EAM (force field) gives TaMo (space group Cmmm) ([100]–[010] shear strain: +2.4%) a softest optical mode frequency at q = 0 (negative if unstable) of 120.5 cm⁻¹.
PET-OMat-S (machine-learned potential) predicts that a sheet of Sn2SeS3 (+1.5% biaxial strain in its plane) has a softest optical mode frequency at q = 0 (negative if unstable) of 63.99 cm⁻¹.
LDA gives BaMgGe (space group F-43m) a softest optical mode frequency at q = 0 (negative if unstable) of 151.1 cm⁻¹.
PBE predicts that tetragonal ZrO2 (ε_biax = -1.2% in the (001) plane) has a softest optical mode frequency at q = 0 (negative if unstable) of 98.08 cm⁻¹.
r²SCAN predicts that Ruddlesden-Popper Sr2TiO4 has a softest optical mode frequency at q = 0 (negative if unstable) of 118.3 cm⁻¹.
PET-OMAD-S (machine-learned potential) predicts that CuTaTe3 (space group Amm2) has a softest optical mode frequency at q = 0 (negative if unstable) of 49.18 cm⁻¹.
PBE gives LiNbS3 (space group R3c) a softest optical mode frequency at q = 0 (negative if unstable) of 75.31 cm⁻¹.
SevenNet-l3i5 (machine-learned potential) predicts that YNbO4 (space group Cmmm) has a softest optical mode frequency at q = 0 (negative if unstable) of -208.3 cm⁻¹.
PBEsol predicts that GaBP2 (space group R3m) has a softest optical mode frequency at q = 0 (negative if unstable) of 124.0 cm⁻¹.
optB88-vdW gives HfVN2 (space group P-6m2) a softest optical mode frequency at q = 0 (negative if unstable) of 147.3 cm⁻¹.
PBE+D3(BJ) predicts that ordered In0.75Ga0.25Te (space group Pm) has a softest optical mode frequency at q = 0 (negative if unstable) of 35.00 cm⁻¹.
CHGNet 0.3.0 (machine-learned potential) predicts that a 2D form of NbSe2 (fixed MoSe2 cell) has a softest optical mode frequency at q = 0 (negative if unstable) of 96.03 cm⁻¹.